Calculated properties

gaseous CFBr2I, name: dibromofluoroiodomethane
functional: G0W0@ωB97X-D3(BJ)//ωB97X-D3(BJ)
remark: not checked against measurements
binding energy of occupied level 11 (counted from the highest, with levels of like energy grouped): 21.0 eV
binding energy of occupied level 12 (counted from the highest, with levels of like energy grouped): 22.8 eV
binding energy of occupied level 13 (counted from the highest, with levels of like energy grouped): 25.1 eV
binding energy of occupied level 14 (counted from the highest, with levels of like energy grouped): 26.8 eV
binding energy of occupied level 15 (counted from the highest, with levels of like energy grouped): 39.1 eV